DFT results

Task: estimate the r2SCAN result for α-sodium metavanadate.
Answer: C11 53.6 GPa, C12 27.2 GPa, C13 27.5 GPa, C22 40.0 GPa, C23 19.2 GPa and C33 120 GPa

Q: What does r2SCAN give for S2Sc5 in C2/c?
A: The C11 is 115 GPa, the C12 is 40.3 GPa, the C13 is 54.0 GPa, the C22 is 126 GPa, the C23 is 57.8 GPa and the C33 is 150 GPa.

Q: What does r²SCAN+rVV10 give for C11H12O2S2 in P21?
A: The C11 is 17.3 GPa, the C12 is 11.2 GPa, the C13 is 8.2 GPa, the C22 is 20.1 GPa, the C23 is 7.2 GPa and the C33 is 14.2 GPa.

Task: estimate the r2SCAN result for CuGa3Mg3 in C2/m.
Answer: C46 4.1 GPa

Task: estimate the r2SCAN result for Al4EuIrSi2 in P4/mmm.
Answer: C11 174 GPa, C12 61.8 GPa, C13 72.8 GPa, C33 160 GPa, C44 64.8 GPa and C66 50.1 GPa

Task: estimate the r²SCAN+rVV10 result for C24H28Co2 in P-1.
Answer: C11 18.6 GPa, C12 5.9 GPa, C13 8.5 GPa, C22 24.1 GPa, C23 4.5 GPa and C33 18.5 GPa

Task: estimate the r²SCAN+rVV10 result for GeP4Rb4S12 in C2/c.
Answer: C46 2.1 GPa

Q: What does r2SCAN give for α-zinc pyrovanadate?
A: The C44 is 45.6 GPa, the C55 is 35.6 GPa, the C66 is 25.2 GPa, the C15 is -7.5 GPa, the C25 is -7.4 GPa and the C35 is -20.5 GPa.

Task: estimate the r2SCAN result for AgPbF4 in I4/mcm.
Answer: C11 84.7 GPa, C12 50.5 GPa, C13 57.7 GPa, C33 115 GPa, C44 19.3 GPa and C66 24.1 GPa

Task: estimate the r2SCAN result for Y4Cu2ZnAl in R-3m.
Answer: C11 117 GPa, C12 50.3 GPa, C13 40.1 GPa, C33 126 GPa, C44 32.2 GPa and C14 -9.2 GPa

Q: What does r²SCAN+rVV10 give for PdC10N2H10Cl6 in P-1?
A: The C45 is 0.8 GPa, the C46 is 1.1 GPa and the C56 is -0.3 GPa.

Q: What does r2SCAN give for SrCa2Rh in Pnma?
A: The C11 is 60.2 GPa, the C12 is 26.7 GPa, the C13 is 25.3 GPa, the C22 is 35.3 GPa, the C23 is 15.3 GPa and the C33 is 43.6 GPa.

Task: estimate the r²SCAN+rVV10 result for Y2SnSe in I41/amd.
Answer: C11 167 GPa, C12 19.1 GPa, C13 18.4 GPa, C33 162 GPa, C44 26.9 GPa and C66 31.2 GPa

Q: What does r2SCAN give for Pt6TiZn5 in C2/m?
A: The C44 is 77.6 GPa, the C55 is 70.8 GPa, the C66 is 59.8 GPa, the C15 is -10.0 GPa, the C25 is 23.0 GPa and the C35 is -22.2 GPa.

Task: estimate the r2SCAN result for LuO6RuSr2 in P2_1/c.
Answer: C46 2.6 GPa

Q: What does r²SCAN+rVV10 give for Al2BaSe4 in Cccm?
A: The C11 is 88.3 GPa, the C12 is 19.2 GPa, the C13 is 18.5 GPa, the C22 is 51.2 GPa, the C23 is 20.3 GPa and the C33 is 51.5 GPa.

Q: What does r2SCAN give for Ca3Ga3Ni2 in Cmcm?
A: The C11 is 82.3 GPa, the C12 is 39.2 GPa, the C13 is 60.5 GPa, the C22 is 72.8 GPa, the C23 is 34.2 GPa and the C33 is 103 GPa.

Q: What does r2SCAN give for cubic rubidium magnesium fluoride?
A: The C11 is 135 GPa, the C12 is 47.7 GPa and the C44 is 54.3 GPa.

Task: estimate the r2SCAN result for CuTeF6 in P-1.
Answer: C44 24.7 GPa, C55 29.6 GPa, C66 18.8 GPa, C14 12.7 GPa, C15 4.3 GPa and C16 3.4 GPa

Q: What does r2SCAN give for Ru2Sc3Y2 in C2/m?
A: The C44 is 40.7 GPa, the C55 is 24.5 GPa, the C66 is 35.3 GPa, the C15 is 0.6 GPa, the C25 is -4.9 GPa and the C35 is 8.2 GPa.

Task: estimate the r2SCAN result for V3W6Mo2 in C2/m.
Answer: C44 132 GPa, C55 135 GPa, C66 120 GPa, C15 19.4 GPa, C25 -24.5 GPa and C35 5.9 GPa

Task: estimate the r2SCAN result for B3Ba5ClO9 in C222_1.
Answer: C11 130 GPa, C12 44.5 GPa, C13 52.1 GPa, C22 94.3 GPa, C23 50.7 GPa and C33 95.3 GPa

Task: estimate the r2SCAN result for NaO6PdSr3 in R-3c.
Answer: C11 176 GPa, C12 78.8 GPa, C13 59.7 GPa, C33 179 GPa, C44 55.9 GPa and C14 -0.6 GPa

Task: estimate the r2SCAN result for CuNi2Zn in P4/mmm.
Answer: C11 237 GPa, C12 139 GPa, C13 170 GPa, C33 207 GPa, C44 117 GPa and C66 98.6 GPa